Computed values

Compound  Symmetry  Case  Theory  Remark  Result  experiment
ZrPbN$_2$  R-3m  -  PBEsol  -  G$_{Hill}$ 97.92 GPa; Young's modulus E in the Hill approximation 244.0 GPa; elastic stiffness coefficient c$_{11}$ 312.5 GPa; elastic stiffness coefficient c$_{12}$ 83.70 GPa; elastic stiffness coefficient c$_{13}$ 82.64 GPa  -
BiSbTe  Pnma  -  PBEsol  -  G$_{Hill}$ 19.04 GPa; Young's modulus E in the Hill approximation 47.70 GPa; Poisson's ratio (Voigt–Reuss–Hill average) 0.253; longitudinal wave velocity of the polycrystalline aggregate 2.663 km/s; polycrystalline transverse sound velocity 1.532 km/s; Debye temperature from elastic constants 160.8 K  -
Pd$_3$Pt$_5$  R-3m  -  SevenNet-0 (machine-learned potential)  -  G$_{Hill}$ 49.46 GPa; Young's modulus E in the Hill approximation 137.5 GPa; elastic stiffness coefficient c$_{11}$ 301.4 GPa; elastic stiffness coefficient c$_{12}$ 175.2 GPa; elastic stiffness coefficient c$_{13}$ 152.3 GPa; elastic stiffness coefficient c$_{33}$ 315.4 GPa  -
Mg$_2$GeO$_4$  I-42d  -  r²SCAN  -  G$_{Hill}$ 40.27 GPa; Young's modulus E in the Hill approximation 106.8 GPa; elastic stiffness coefficient c$_{11}$ 124.5 GPa; elastic stiffness coefficient c$_{12}$ 91.78 GPa; elastic stiffness coefficient c$_{13}$ 84.20 GPa  Mg2GeO4 (spinel, Fd-3m): shear modulus 110 GPa (single crystal, 298 K)
ZnPd3  P63/mmc  on the lattice of MnPd3  PET-OMat-S (machine-learned potential)  -  G$_{Hill}$ 30.54 GPa; Young's modulus E in the Hill approximation 85.69 GPa; elastic stiffness coefficient c$_{11}$ 182.8 GPa; elastic stiffness coefficient c$_{12}$ 135.9 GPa; elastic stiffness coefficient c$_{13}$ 114.3 GPa; elastic stiffness coefficient c$_{33}$ 231.2 GPa  -
TaFe2B4  Immm  -  PET-OMat-S (machine-learned potential)  -  G$_{Hill}$ 180.0 GPa; Young's modulus E in the Hill approximation 439.3 GPa; Poisson's ratio (Voigt–Reuss–Hill average) 0.220; longitudinal wave velocity of the polycrystalline aggregate 7.353 km/s; polycrystalline transverse sound velocity 4.404 km/s; Debye temperature from elastic constants 708.5 K  -
Zr$_2$Ge  P4/nmm  -  PET-MAD-S 1.6 (machine-learned potential)  -  G$_{Hill}$ 39.45 GPa; Young's modulus E in the Hill approximation 105.3 GPa; elastic stiffness coefficient c$_{11}$ 124.8 GPa; elastic stiffness coefficient c$_{12}$ 100.1 GPa; elastic stiffness coefficient c$_{13}$ 75.00 GPa; elastic stiffness coefficient c$_{33}$ 213.8 GPa  -
Y4CGa2  I4/mmm  -  PBEsol  -  G$_{Hill}$ 30.20 GPa; Young's modulus E in the Hill approximation 79.33 GPa; elastic stiffness coefficient c$_{11}$ 158.3 GPa; elastic stiffness coefficient c$_{12}$ 10.91 GPa; elastic stiffness coefficient c$_{13}$ 45.14 GPa; elastic stiffness coefficient c$_{33}$ 119.0 GPa  -
GeHfO$_4$  Amm2  -  PBEsol  -  G$_{Hill}$ 12.96 GPa; Young's modulus E in the Hill approximation 31.78 GPa; Poisson's ratio (Voigt–Reuss–Hill average) 0.226; longitudinal wave velocity of the polycrystalline aggregate 3.142 km/s; polycrystalline transverse sound velocity 1.869 km/s  -
Kr  P6$_3$/mmc  -  MACE-MPA-0+D3(BJ) (machine-learned potential)  -  G$_{Hill}$ 2.06 GPa; Young's modulus E in the Hill approximation 5.02 GPa; ΔE vs. FCC 1.17 meV/atom; Poisson's ratio (Voigt–Reuss–Hill average) 0.217  -
Ga$_2$NiIr$_2$CrTi$_2$  P-4m2  -  PBEsol  -  G$_{Hill}$ 73.59 GPa; Young's modulus E in the Hill approximation 198.0 GPa; elastic stiffness coefficient c$_{11}$ 346.7 GPa; elastic stiffness coefficient c$_{12}$ 100.9 GPa; elastic stiffness coefficient c$_{13}$ 192.3 GPa; elastic stiffness coefficient c$_{33}$ 259.5 GPa  -
Rh$_4$TiHf$_3$Si$_4$  Cm  -  PET-OMAD-S (machine-learned potential)  -  G$_{Hill}$ 85.45 GPa; Young's modulus E in the Hill approximation 221.4 GPa; highest phonon frequency at q = 0 for the cell used in the calculation 404.3 cm⁻¹; ΔE relative to the Pm configuration 1.214 meV/atom; Poisson's ratio (Voigt–Reuss–Hill average) 0.295; longitudinal wave velocity of the polycrystalline aggregate 5.383 km/s  -
CrZr$_6$Sb$_2$  P-62m  -  PET-OMat-S (machine-learned potential)  -  G$_{Hill}$ 46.27 GPa; Young's modulus E in the Hill approximation 120.7 GPa; elastic stiffness coefficient c$_{11}$ 160.3 GPa; elastic stiffness coefficient c$_{12}$ 85.04 GPa; elastic stiffness coefficient c$_{13}$ 73.76 GPa; elastic stiffness coefficient c$_{33}$ 141.4 GPa  -
Al$_5$In$_3$N$_7$P  P3m1  -  PET-OMAD-S (machine-learned potential)  -  G$_{Hill}$ 52.18 GPa; Young's modulus E in the Hill approximation 140.0 GPa; elastic stiffness coefficient c$_{11}$ 211.2 GPa; elastic stiffness coefficient c$_{12}$ 93.82 GPa; elastic stiffness coefficient c$_{13}$ 123.2 GPa; elastic stiffness coefficient c$_{33}$ 235.4 GPa  -
In4GaP4As  R3m  -  PET-MAD-S 1.6 (machine-learned potential)  -  G$_{Hill}$ 31.61 GPa; Young's modulus E in the Hill approximation 81.54 GPa; elastic stiffness coefficient c$_{11}$ 111.3 GPa; elastic stiffness coefficient c$_{12}$ 43.76 GPa; elastic stiffness coefficient c$_{13}$ 35.87 GPa; elastic stiffness coefficient c$_{33}$ 129.3 GPa  -
TaNb$_2$SiGe$_5$  C2  -  PET-MAD-S 1.6 (machine-learned potential)  -  G$_{Hill}$ 121.8 GPa; Young's modulus E in the Hill approximation 285.4 GPa; Poisson's ratio (Voigt–Reuss–Hill average) 0.172; longitudinal wave velocity of the polycrystalline aggregate 5.892 km/s; polycrystalline transverse sound velocity 3.709 km/s; Debye temperature from elastic constants 484.4 K  -
Zr$_3$SrBaO$_8$  Cm  -  PBEsol  -  G$_{Hill}$ 44.01 GPa; Young's modulus E in the Hill approximation 116.5 GPa; Poisson's ratio (Voigt–Reuss–Hill average) 0.324; longitudinal wave velocity of the polycrystalline aggregate 5.754 km/s; polycrystalline transverse sound velocity 2.938 km/s  -
MgNi4Ga3  R-3m  -  MACE-MPA-0 (machine-learned potential)  -  G$_{Hill}$ 40.88 GPa; Young's modulus E in the Hill approximation 111.4 GPa; elastic stiffness coefficient c$_{11}$ 223.9 GPa; elastic stiffness coefficient c$_{12}$ 104.4 GPa; elastic stiffness coefficient c$_{13}$ 81.27 GPa; elastic stiffness coefficient c$_{33}$ 233.9 GPa  -
ZnHgSSe  R3m  -  PET-MAD-S 1.6+D3(BJ) (machine-learned potential)  -  G$_{Hill}$ 19.22 GPa; Young's modulus E in the Hill approximation 52.00 GPa; elastic stiffness coefficient c$_{11}$ 81.72 GPa; elastic stiffness coefficient c$_{12}$ 40.96 GPa; elastic stiffness coefficient c$_{13}$ 44.10 GPa; elastic stiffness coefficient c$_{33}$ 114.4 GPa  -
Ti$_2$Mn$_2$CSi$_2$  I4/mmm  lattice parameters set to Mn$_2$Zr$_2$CSi$_2$ values  PET-OMat-S (machine-learned potential)  -  G$_{Hill}$ 60.95 GPa; Young's modulus E in the Hill approximation 150.2 GPa; elastic stiffness coefficient c$_{11}$ 227.4 GPa; elastic stiffness coefficient c$_{12}$ 79.37 GPa; elastic stiffness coefficient c$_{13}$ 25.40 GPa; elastic stiffness coefficient c$_{33}$ 155.5 GPa  -
SnBePSb  Cc  -  PBEsol  -  G$_{Hill}$ 39.45 GPa; Young's modulus E in the Hill approximation 98.03 GPa; Poisson's ratio (Voigt–Reuss–Hill average) 0.242; longitudinal wave velocity of the polycrystalline aggregate 4.804 km/s; polycrystalline transverse sound velocity 2.801 km/s; Debye temperature from elastic constants 324.6 K  -
Ga$_2$Ir$_3$Ti$_5$  P3m1  -  PET-OMat-S (machine-learned potential)  -  G$_{Hill}$ 61.56 GPa; Young's modulus E in the Hill approximation 161.6 GPa; elastic stiffness coefficient c$_{11}$ 211.2 GPa; elastic stiffness coefficient c$_{12}$ 90.28 GPa; elastic stiffness coefficient c$_{13}$ 107.1 GPa; elastic stiffness coefficient c$_{33}$ 278.4 GPa  -
In$_2$Au$_6$Co  C2/m  -  SevenNet-l3i5 (machine-learned potential)  doubtful: it relaxed to a cell whose proportions differ from the given one's by over 8%  G$_{Hill}$ 9.01 GPa; Young's modulus E in the Hill approximation 26.31 GPa; Poisson's ratio (Voigt–Reuss–Hill average) 0.459; longitudinal wave velocity of the polycrystalline aggregate 2.833 km/s; polycrystalline transverse sound velocity 0.776 km/s; Debye temperature from elastic constants 100.4 K  -
PtZnRh$_6$  Cmmm  -  MACE-MPA-0 (machine-learned potential)  -  G$_{Hill}$ 109.6 GPa; Young's modulus E in the Hill approximation 286.2 GPa; Poisson's ratio (Voigt–Reuss–Hill average) 0.306; longitudinal wave velocity of the polycrystalline aggregate 5.540 km/s; polycrystalline transverse sound velocity 2.928 km/s; Debye temperature from elastic constants 401.9 K  -
Bi$_2$Ga$_2$Au$_5$Ni  P3m1  -  PET-OMat-S (machine-learned potential)  doubtful: it relaxed to a cell whose proportions differ from the given one's by over 8%  G$_{Hill}$ 8.83 GPa; Young's modulus E in the Hill approximation 25.22 GPa; elastic stiffness coefficient c$_{11}$ 84.09 GPa; elastic stiffness coefficient c$_{12}$ 63.86 GPa; elastic stiffness coefficient c$_{13}$ 48.31 GPa; elastic stiffness coefficient c$_{33}$ 60.85 GPa  -
Ru$_6$Rh  R-3m  -  PET-OMAD-S (machine-learned potential)  -  G$_{Hill}$ 200.9 GPa; Young's modulus E in the Hill approximation 497.5 GPa; elastic stiffness coefficient c$_{11}$ 605.6 GPa; elastic stiffness coefficient c$_{12}$ 188.5 GPa; elastic stiffness coefficient c$_{13}$ 160.3 GPa; elastic stiffness coefficient c$_{33}$ 623.4 GPa  -
In$_3$AuZr$_2$  R-3m  -  PET-OMat-S (machine-learned potential)  -  G$_{Hill}$ 49.98 GPa; Young's modulus E in the Hill approximation 128.6 GPa; elastic stiffness coefficient c$_{11}$ 152.0 GPa; elastic stiffness coefficient c$_{12}$ 50.62 GPa; elastic stiffness coefficient c$_{13}$ 79.03 GPa; elastic stiffness coefficient c$_{33}$ 200.6 GPa  -
NiCu$_2$Co$_3$  C2/m  -  EAM (force field)  -  G$_{Hill}$ 66.36 GPa; Young's modulus E in the Hill approximation 174.9 GPa; Poisson's ratio (Voigt–Reuss–Hill average) 0.318; longitudinal wave velocity of the polycrystalline aggregate 5.288 km/s; polycrystalline transverse sound velocity 2.733 km/s; Debye temperature from elastic constants 406.0 K  -
Hg2CdO3  Cmc21  -  PBEsol  -  G$_{Hill}$ 6.06 GPa; Young's modulus E in the Hill approximation 17.77 GPa; Poisson's ratio (Voigt–Reuss–Hill average) 0.465; longitudinal wave velocity of the polycrystalline aggregate 3.213 km/s; polycrystalline transverse sound velocity 0.817 km/s; Debye temperature from elastic constants 107.8 K  -
GaCd$_2$LiTe$_4$  I-42m  -  PET-OMAD-S (machine-learned potential)  -  G$_{Hill}$ 13.03 GPa; Young's modulus E in the Hill approximation 34.65 GPa; elastic stiffness coefficient c$_{11}$ 45.34 GPa; elastic stiffness coefficient c$_{12}$ 27.27 GPa; elastic stiffness coefficient c$_{13}$ 28.80 GPa; elastic stiffness coefficient c$_{33}$ 44.08 GPa  -
PtHf$_2$S$_6$  R-3  -  r²SCAN+D3(BJ)  -  G$_{Hill}$ 19.97 GPa; Young's modulus E in the Hill approximation 50.76 GPa; elastic stiffness coefficient c$_{11}$ 117.1 GPa; elastic stiffness coefficient c$_{12}$ 41.08 GPa; elastic stiffness coefficient c$_{13}$ 12.64 GPa  -
CaB$_2$S$_4$  Cccm  -  MACE-MPA-0 (machine-learned potential)  -  G$_{Hill}$ 28.11 GPa; Young's modulus E in the Hill approximation 71.05 GPa; Poisson's ratio (Voigt–Reuss–Hill average) 0.264; longitudinal wave velocity of the polycrystalline aggregate 5.936 km/s; polycrystalline transverse sound velocity 3.364 km/s; Debye temperature from elastic constants 423.9 K  -